First-principles data

Formula & Space group & System & Functional & Remark & Result \\
\hline
tetragonal (P42/nmc) HfO2 with Lu on 6.25% of the cation sites and Ta on 6.25% of the cation sites & - & stress-free, one quasi-random Hf28Lu2Ta2O64 cell & DFT-PBEsol & not checked against measurements; the tetragonal cell is distorted, and is tetragonal only on average & shortest lattice parameter of the pseudocubic cell 5.062 Å; intermediate pseudocubic lattice constant 5.064 Å; longest pseudocubic lattice parameter 5.175 Å \\
polar Pca2₁ Hf$_{0.5}$Zr$_{0.5}$O$_{2}$ containing Sc on 12.5% of cation sites together with compensating O-site vacancies on 3.12% of O sites & - & (111) thin film under 0% biaxial strain, one quasirandom Hf$_{14}$Zr$_{14}$Sc$_{4}$O$_{62}$ supercell & DFT (LDA) & not checked against measurements; the polar phase is strongly distorted & ε$_{r}$^S (static, mean) 28.4; static dielectric constant perpendicular to the film plane at constant strain 26.8; mean optical dielectric constant 5.24; static relative permittivity ε$_{r}$ along the long axis a at constant strain 21.6; ε$_{22}$^S (static) 27.3; low-frequency dielectric constant along [001], the polar axis, at constant strain 36.3 \\
vapor-phase elimination of atomic H from InH$_{2}$Br to give InHBr & - & - & B2GP-PLYP-D3(BJ)//ωB97X-D3(BJ) & not checked against measurements & bond dissociation energy D_0 2.79 eV \\
the gas-phase dissociative ionization e⁻ + CuCl(C2Me2) → CuCl⁺ + MeC≡CMe + 2 e⁻ & - & C2Me2: 2-butyne & ωB97M-V//ωB97X-D3(BJ) & not checked against measurements & thermodynamic threshold energy at 0 K 11.73 eV \\
bare Ru(0001) versus amorphous SiO2 with 4.1 OH per nm² & - & initial uptake of (2,4-dimethylpentadienyl)(ethylcyclopentadienyl)ruthenium after the inhibitor 3-hexyne (100 Pa; a layer with a one-molecule gap in each cell wherever it stays), precursor at 10 Pa & transition-state theory on optB88-vdW//r2SCAN+rVV10 (no better than guessing on published processes) & r2SCAN+rVV10 missed its lab check on sticking probabilities; first steps on ideal surfaces, not a film's selectivity; one patch of a glass that a learned potential made; the slab has a lower form; this approach missed its lab check on selectivity; uptake on Ru(0001) is rough; uptake on SiO2 is rough & log10 of the uptake selectivity for Ru(0001) over SiO$_{2}$ (ratio of rates) at 250 °C -7.2; log10 of the uptake selectivity for Ru(0001) over SiO$_{2}$ (ratio of rates) at 350 °C -7.0 \\
an isolated pair of neutral Sc and Te atoms & - & lowest electronic state found, relative to the separate atoms & scalar-relativistic PBE0 & not checked against measurements & pair potential V(r) at r = 0.25 Å 11131.1 eV; pair potential V(r) at r = 0.3 Å 7215.9 eV; pair potential V(r) at r = 0.35 Å 4866.3 eV; pair potential V(r) at r = 0.4 Å 3417.8 eV; pair potential V(r) at r = 0.45 Å 2485.9 eV; pair potential V(r) at r = 0.5 Å 1857.5 eV \\
Ga–O bond cleavage in GaF$_{2}$(H$_{2}$O)-OGa(OH)$_{2}$(H$_{2}$O) (a cluster model of Ga$_{2}$O$_{3}$) by HF$_{2}$⁻ in aqueous solution & - & 3 additional explicit H₂O, etchant at 1 mol L⁻¹, path starting with binding of the new group at the metal center & r2SCAN-D4/SMD//B3LYP-D4 & this method missed its lab check; includes the metal's uptake of water; the metal may hold too few waters; forms with a further bridge, which can be much lower, were left out & Gibbs energy change ΔG for forming the prereaction complex from the separated reactants at 25 °C -23.4 kJ mol⁻¹; Gibbs free energy difference ΔG at 25 °C of transition state 1 (Ga-F formation accompanied by H transfer) with respect to the sum of the isolated reactants -15.6 kJ mol⁻¹; Gibbs free energy at 25 °C of intermediate Int1 (after the metal binds a new ligand other than water, before bond cleavage) referenced to the infinitely separated reactants -46.4 kJ mol⁻¹; ΔG(separated reactants → transition state 2) for forming the Ga–F bond at 25 °C -29.2 kJ mol⁻¹; relative Gibbs energy ΔG of INT2 (bond uncleaved, incoming non-water group bound to the metal, 25 °C, separated reactants as zero) -68.4 kJ mol⁻¹; ΔG(TS3, Ga–O cleavage) vs. separated reactants at 25 °C -37.2 kJ mol⁻¹ \\
a-SiO$_{2}$ & - & reaction Si-O + HBr → Si-Br + H-O of one molecule with one Si-O bond, one site chosen for a low-lying TS, d(Si–O) = 1.64 Å, ∠Si–O–Si = 128°, 4 O on the attacked Si, 2 Si on the leaving O & transition-state theory on r2SCAN+rVV10 & not checked against measurements; a learned potential made the glass; rough, as the saddle's unstable mode wasn't resolved; no tunnelling or back reaction & log₁₀ A (pre-exponential factor A in s⁻¹, with zero-point correction, 900 °C) 11.2 \\
bare NiSi(010), in the setting Pnma, whose b is the shortest axis & - & surface Si atom (bonded to 4 Ni and Si, and to C of the adsorbate; 0.2 Å above the adsorbate-free surface's top heavy atom) beside intact adsorbed acetone, coverage 0.89 per nm² & r2SCAN+rVV10 & the thin slab distorts; the surface is metastable, as it has a lower form & smallest bond length d(Si–Ni) 2.31 Å; length of the longest silicon–nickel bond 2.45 Å; silicon–silicon bond length 2.46 Å; Si–C(ads) bond length 2.00 Å \\
a-InGaZnO (In:Ga:Zn = 1:4:1) with one O atom replaced by N & - & mean of the values at the individual sites & DD-PBE0 & a learned potential made the glass; not checked against measurements, and a related check on crystals missed; a single hole may be bound too weakly & effective U of the defect 0.06 eV \\
monoclinic HfO2 & P21/c & Ru on Hf's site, charge +2, spin 1, about C1 symmetry, nucleus: O with 1 Ru at 1.91 Å and 2 Hf at 2.19 Å, 1.91 Å from the atom with the most spin & r2SCAN on HSE06 geometries & in a test radical the isotropic part was over 25% off the all-electron value & ¹⁷O hyperfine coupling (A$_{xx}$ + A$_{yy}$ + A$_{zz}$)/3 -13.6 MHz; electron–nuclear dipolar coupling constant T for ¹⁷O (A∥ = A$_{iso}$ + 2T) -13.0 MHz \\
gaseous Al(NEt2)⁺ & - & doublet, cation of: (diethylamido)aluminium & ωB97X-D3(BJ) & - & zero-point energy E$_{ZP}$ 3.770 eV \\
non-crystalline In-Zn oxide of metal composition In:Zn = 2:1 & - & O atom (bonded to 3 In and 1 Zn; 2.85 Å from the defect) at an O vacancy holding one H (charge +1; as H on metal; the missing O was bonded to 3 In; nearest metals In at 1.8 Å, In at 2.1 Å, In at 3.5 Å, In at 3.6 Å and In at 3.6 Å) & DFT-r2SCAN & not checked against measurements; a learned potential made the glass; includes a lasting rearrangement of the glass; without the cell's charged background, about 0.2 eV higher per unit of positive charge; with the core hole its sign may differ & O 1s BE shift (initial state only) vs. mean O BE of the defect-free film 0.43 eV; O 1s binding energy shift without final-state effects, relative to the same atom in the absence of the defect 0.01 eV \\
the gas-phase dissociation In(iPr)3 → In(iPr)2 + iPr & - & - & B2GP-PLYP-D3(BJ)//ωB97X-D3(BJ) & not checked against measurements & bond dissociation energy D_0 2.18 eV \\
non-crystalline In-Ga oxide of metal composition In:Ga = 2:1 & - & O atom (bonded to 3 In and 1 Ga; 2.59 Å from the defect) at interstitial H (charge -1; as a hydroxyl; nearest metals Ga at 2.4 Å, In at 2.4 Å, Ga at 2.4 Å, In at 2.7 Å and Ga at 2.7 Å) & DFT-r2SCAN & not checked against measurements; a learned potential made the glass; the structure isn't a minimum in HSE06; metals trap two of the electrons, and in HSE06 such forms are almost never as stable as charge +1; without the cell's charged background, about 0.2 eV higher per unit of positive charge; with the core hole its sign may differ & O 1s BE shift (initial state only) vs. mean O BE of the defect-free film -0.22 eV; O 1s binding energy shift without final-state effects, relative to the same atom in the absence of the defect -0.09 eV \\
clean Co(0001) surface & - & reaction Zr(NMe2)4 → C8H23N4Zr* + H* (by C-H scission; Zr(NMe2)4 = tetrakis(dimethylamido)zirconium), 0.84 nm² of surface per supercell & rev-vdW-DF2//r2SCAN+rVV10 & r2SCAN+rVV10 missed its lab check on barriers; crowded by its periodic images & activation energy from the adsorbed state 0.68 eV; E$_{TS}$ − E(separated reactants) -1.68 eV \\